ZrSiC$_{2}$ (R3m, rhombohedral)
functional: LDA (VWN)
hole mass (harmonic mean over directions): 0.751 m_e

BaSrOSe (P4/mmm)
functional: MS2
remark: doubtful
hole mass (harmonic mean over directions): 1.053 m_e

ordered GeS$_{0.375}$Se$_{0.5}$Te$_{0.125}$ (Pm, monoclinic), +3% shear strain between [001] and [010]
functional: DFT-LDA
hole mass (harmonic mean over directions): 0.466 m_e

W4S5Se3 (Pm), +0.5% biaxial strain in the (001) plane
functional: PBE+D3(BJ)
hole mass (harmonic mean over directions): 0.686 m_e
energy relative to the unstrained cell: 0.708 meV/atom
mean in-plane stress, positive in tension: 1.350 GPa

Ba$_{3}$ZrHf$_{2}$O$_{9}$ (P4/mmm, tetragonal)
functional: revPBE
remark: doubtful
hole mass (harmonic mean over directions): 1.176 m_e

Pb$_{2}$ScTaS$_{6}$ (C2/m, monoclinic), +1% uniaxial strain along [100]
functional: GGA-PBE
hole mass (harmonic mean over directions): 0.489 m_e
energy relative to the unstrained cell: 0.532 meV/atom
uniaxial stress, positive in tension: 0.771 GPa

In$_{2}$Al$_{5}$AsSb$_{4}$P$_{2}$ (Cm, monoclinic), +1% uniaxial strain along [100], other dimensions held
functional: GGA-PBEsol
hole mass (harmonic mean over directions): 0.267 m_e
energy relative to the unstrained cell: 0.728 meV/atom
uniaxial stress, positive in tension: 0.870 GPa

In4GaAlN6 (P3m1)
functional: DFT-LDA
hole mass (harmonic mean over directions): 0.183 m_e

ordered In$_{0.5}$Ga$_{0.5}$Se (P$\bar{6}$m2, hexagonal), +1.6% biaxial strain in the (0001) plane
functional: PBEsol+D3(BJ)
remark: doubtful: the gap is so narrow that the bands may be inverted
hole mass (harmonic mean over directions): 0.102 m_e

BaPb$_{2}$As$_{2}$O$_{8}$ (P1, triclinic), -2% biaxial strain in the (010) plane
functional: GGA-PBE
hole mass (harmonic mean over directions): 1.791 m_e
energy relative to the unstrained cell: 3.882 meV/atom
mean in-plane stress, positive in tension: -1.935 GPa

CsKSnCl6 (F-43m), -2.4% uniaxial strain along [001], other dimensions held
functional: WC
remark: doubtful
hole mass (harmonic mean over directions): 1.755 m_e

ordered Ge$_{0.5}$Si$_{0.5}$O$_{2}$ (I4$_{1}$md, tetragonal), -0.5% uniaxial strain along [110]
functional: GGA-PBEsol
hole mass (harmonic mean over directions): 1.238 m_e
energy relative to the unstrained cell: 0.182 meV/atom
uniaxial stress, positive in tension: -1.125 GPa